{"compound": "L12 Pt₃Mn(221) surface", "method": "r2SCAN", "surface energy [J m-2]": 1.99}
{"compound": "monoclinic CdScCeH₇", "space_group": "C2/m, No. 12", "method": "r2SCAN", "density [g cm⁻³]": 5.10, "formation energy ΔEcp relative to the most competing phases [meV per atom]": 82, "E_coh [eV per atom]": 2.96, "Fermi-level density of states [per eV per atom]": 0.29}
{"compound": "orthorhombic AlTi₃N", "space_group": "Cmcm, No. 63", "method": "r2SCAN", "heat of formation [eV per atom]": -1.09}
{"compound": "orthorhombic LiNaO₂", "space_group": "Cmme, No. 67", "method": "HSE06", "computed band gap [eV]": 4.89}